First-principles data

amorphous oxide with a metal composition of In:Ga:Zn = 5:1:6, In atom (bonded to 5 O; to 6 O without the defect; 2.24 Å from the defect) at an O vacancy (charge +2; the missing O was bonded to 4 In; nearest metals In at 1.8 Å, In at 2.2 Å, In at 2.2 Å, In at 2.8 Å and In at 3.6 Å) by r2SCAN (remark: such values missed their lab check, which had only other elements; a learned potential made the glass; includes a lasting rearrangement of the glass) => indium-115 quadrupolar coupling C_Q -221 MHz, quadrupolar asymmetry parameter η_Q 0.64
Ge-doped monoclinic ZrO2 (P21/c) with 6.25% of cation sites substituted, clamped to the polar phase's (001) plane at +1% biaxial strain, in its own lowest orientation, one quasi-random Zr30Ge2O64 cell by HSE06 on r²SCAN+rVV10 geometries (remark: not checked against measurements) => ΔE_HOMO relative to the polar Pca2_1 film, aligned at the anions 0.02 eV, CBM relative to the polar Pca21 film's CBM, anion-aligned -0.21 eV
a-InGaZnO4 (low density, 5.53 g/cc), O atom (bonded to 1 In, 1 Ga and 2 Zn; to 1 In, 1 Ga and 1 Zn without the defect; 3.32 Å from the defect) at interstitial H (charge -1; as a hydroxyl; nearest metals Zn at 2.4 Å, Ga at 2.4 Å, Ga at 2.5 Å, Ga at 2.6 Å and In at 2.7 Å) by r2SCAN (remark: such values missed their lab check; a learned potential made the glass; metals trap two of the electrons, and in HSE06 such forms are almost never as stable as charge +1; includes a lasting rearrangement of the glass) => nuclear quadrupole coupling constant C_Q of ¹⁷O -2.67 MHz, quadrupolar asymmetry parameter η_Q 0.41
gas-phase dissociative electron attachment e⁻ + SiMeCl → SiCl + CH3⁻ by CCSD(T)//ωB97X-D3(BJ) (remark: not checked against measurements) => thermochemical threshold at 0 K 3.05 eV
vacancy-compensated Ga-doped Zn0.67Mg0.33O in the layered hexagonal phase, kept flat, with 12.5% Ga and 6.25% vacancies per cation site, stress-free, one quasi-random Zn23Mg16Ga6O48 cell by r2SCAN (remark: not checked against measurements) => ΔE vs. wurtzite (B4) 12.7 meV per formula unit
Ca5Ag3 [I4/mcm], r2SCAN structure by r²SCAN with spin–orbit coupling + Boltzmann transport with a constant mean free path (remark: the same calculation in r2SCAN missed its lab check) => ordinary Hall effect (OHE) coefficient in a weak a-axis magnetic field at 295 K (negative for electrons) -7.80 ×10⁻¹⁰ m³/C, low-field ordinary R_H (295 K, H ∥ c) -0.099 ×10⁻¹⁰ m³/C, orientation-averaged normal Hall coefficient at 295 K (low field, negative for n-type conduction) -5.23 ×10⁻¹⁰ m³/C
α-cristobalite SiO2(101) with 4.9 single silanols per nm², reaction O-Hf(MeCp)2(OMe)* + O3 → O-Hf(MeCp)(OMe)(MeCpO3)* (oxidant's insertion; following O-H* + Hf(MeCp)2Me(OMe) → O-Hf(MeCp)2(OMe)* + CH4; the grafted Hf is bonded to one O of the surface), 1.63 nm² cell by rev-vdW-DF2//r²SCAN+rVV10 (remark: not checked against measurements) => E_ads before reaction (negative = bound) -0.64 eV, ΔE_rxn from the separated reactants to the product -0.88 eV, reaction energy at the most stable site found, from separated reactants to product -1.23 eV
sulfur adatom on a free-standing trigonal-prismatic (2H) MoS2 monolayer by dielectric-dependent range-separated hybrid r²SCAN (remark: depends on the cell's size; a charge is only barely stable; such values missed their lab check) => (1+/0) charge transition level above the VBM 0.08 eV, (1+/0) charge transition level below the CBM 2.68 eV, Fermi-level position of the +1/0 charge-state transition, with the vacuum level as zero -6.58 eV
gas-phase reaction BMe2F → BMe2 + F by r²SCAN-D4//PBE0-D3(BJ) (remark: not checked against measurements) => bond strength as the dissociation enthalpy at T = 298 K 690.5 kJ/mol
β-Si3N4(0001) with NH2 and NH coverages of 6.0 and 6.0 nm⁻², etch step (*N)2(*NH)Si(OCH3) + HF(g) → (*N)2(*NH)SiF + CH3OH(g) (HF replacing OCH3), 1.50 nm² cell by rev-vdW-DF2//r²SCAN+rVV10 (remark: r2SCAN+rVV10 missed its lab check on barriers) => ΔE‡ relative to the adsorbed reactants 1.79 eV, transition-state energy minus the sum of the isolated reactant energies 1.12 eV, reverse barrier height measured from the adsorbed product state 1.97 eV
a free-standing (110) film of 8 cation layers cut from polar orthorhombic (Pca21) Hf0.5Zr0.5O2, polar axis c, Hf and Zr in alternate planes, in-plane lattice relaxed, with areas as cut, bare by r²SCAN+rVV10 (remark: not checked against measurements) => cation layer 1 effective coordination number (layers numbered from the surface, mean of top and bottom) 5.3, cation layer 2 effective coordination number (layers numbered from the surface, mean of top and bottom) 6.6, cation layer 3 effective coordination number (layers numbered from the surface, mean of top and bottom) 6.8, cation layer 4 effective coordination number (layers numbered from the surface, mean of top and bottom) 6.8
CH2C(O)O on Rh(111) by rev-vdW-DF2 => total net Bader charge summed over the adsorbate atoms -0.71 e, work function change upon adsorption at one adsorbate per 1.01 nm² 0.05 eV, top harmonic vibrational frequency of the adsorbed species 3091 cm^-1
wurtzite AlN doped with Si (6.25% of cation sites), charge-compensated by cation vacancies (2.08% of cation sites), (0001) film at 0% biaxial strain, one quasi-random Al44Si3N48 cell, single domain by PBEsol (remark: not checked against measurements) => elastic constant C11 367 GPa, elastic constant C12 131 GPa, elastic constant C13 103 GPa, elastic constant C33 343 GPa, elastic constant C44 108 GPa
elemental silicon [Fd-3m, No. 227], under a constant hydrostatic pressure of 4 GPa, in shear on (111) along [11-2], other stresses relaxed, stress and strain counted from the hydrostatic state by RPBE (remark: not checked against measurements) => ideal shear strength (ISS) taken as the first peak in true stress 7.15 GPa, engineering shear strain γ at the ideal shear strength 28 %
Hf vacancy on the Hf/Si-terminated (001) surface of FeB-type HfSi, ideal cut, lowest-energy termination by PBEsol + transition-state theory with r²SCAN vibrations (remark: the same calculation in r2SCAN missed its lab check on pure metals' adatoms; a lower path may exist; this ideal face wouldn't be stable in equilibrium) => base-10 logarithm of the defect diffusion coefficient (cm²/s) across [010] at 300 °C -30.2, log10(δD_s / cm³ s⁻¹) at 100 °C across [010], stoichiometric crystal -62.7, log10(δD_s / cm³ s⁻¹) at 300 °C across [010], stoichiometric crystal -43.8, log10(δD_s / cm³ s⁻¹) at 400 °C across [010], stoichiometric crystal -38.6
dissociation of adsorbed CH3NCH into adsorbed CH3N and CH on the Si-terminated CoSi2(111) surface by r²SCAN+rVV10//rev-vdW-DF2 (remark: the same calculation in rev-vdW-DF2 missed its lab check) => activation barrier relative to the adsorbed reactant 1.58 eV
*CH2C → *CHC + *H over Ru(0001) by RPBE//rev-vdW-DF2 (remark: not checked against measurements) => reaction energy for separately adsorbed reactants and products 0.05 eV
AlN(10-10) surface terminated by one NH2 per top-layer Al and one H per top-layer N, reaction N-AlMe(OiPr)* + H → N-Al(OiPr)(CH2)* + H2 (hydrogen abstraction by a radical; following N-H* + AlMe2(OiPr) → N-AlMe(OiPr)* + CH4; the grafted Al is bonded to one N and one NH2 of the surface), 0.93 nm² cell by HSE06-D3(BJ)//r²SCAN+rVV10 (remark: not checked against measurements) => E_ads before reaction (negative = bound) -0.15 eV, reaction energy after desorption of the gaseous product, relative to the separated reactants -0.14 eV, reaction energy ΔE, separated reactants → adsorbed products (before desorption) -0.20 eV, energy required to desorb the gaseous product 0.07 eV
monoclinic hafnium dioxide [P21/c, No. 14], Mg(Hf), charge -1, spin 1/2, about C1 symmetry, nucleus: Hf with 7 O at 2.03 to 2.22 Å, 2.16 Å from the atom with the most spin by HSE06 (remark: this charge is never the stable one) => Voronoi spin population of the atom -0.012 electrons, s-orbital spin population in the atom's PAW sphere -0.001 electrons, p contribution to the site's PAW-sphere spin magnetisation -0.001 electrons, d contribution to the site's PAW-sphere spin magnetisation -0.012 electrons
scandium trialuminide [Pm-3m, No. 221], Ar hopping between interstitial positions, at rest Ar takes a site of Al and pushes that atom out, under 1 bar of Ar, as if the solution stayed dilute and no compound formed by r²SCAN + harmonic transition-state theory (remark: not checked against measurements; the small cell strains the interstitial, raising its energy) => common logarithm of the permeability coefficient in atoms per metre per second at 100 °C -118.4, common logarithm of the permeability coefficient in atoms per metre per second at 400 °C -58.6, common logarithm of the permeability coefficient in atoms per metre per second at 800 °C -30.8
reaction Ni(Me-amd)* → Ni(CH3NC(CH2)NCH3)* + H* on Si-terminated NiSi2(111), Me-amd: N,N'-dimethylacetamidinate by r²SCAN+rVV10//rev-vdW-DF2 (remark: this method puts whole depositions too far uphill) => reaction energy for separately adsorbed reactants and products 0.93 eV
gaseous Ir(Me-amd)(cod), name: (1,5-cyclooctadiene)(N,N'-dimethylacetamidinato)iridium by PBE0-D3(BJ)//ωB97X-D3(BJ) (remark: not checked against measurements; more diffuse functions might bind the anion more; the ion is at best metastable) => anion vertical detachment energy 0.29 eV
2H-MoS2 (P63/mmc) with V on 2% of the Mo sites (3.7×10²⁰ cm⁻³), bulk layered crystal, periodic array of neutral dopants, at the undoped r2SCAN+rVV10 lattice, no spin-orbit coupling by r²SCAN on r²SCAN+rVV10 geometries (remark: not checked against measurements) => energy of the conduction valley at K relative to the band edge (undoped host) 0.064 eV, change on doping in the energy of the conduction valley at K relative to the band edge -0.012 eV
amorphous indium gallium oxide (In:Ga = 1:1 in atomic ratio) with interstitial hydrogen, 180-atom sample no. 7 by HISS + transition-state theory with r²SCAN prefactors (remark: a learned potential made the glass; the activation energy is too high, to judge by measurements) => E_a of defect diffusion in charge state +1, 100–400 °C 1.84 eV, common logarithm of the pre-exponential diffusion constant D₀ in cm² s⁻¹, charge state +1, 100 to 400 °C -0.8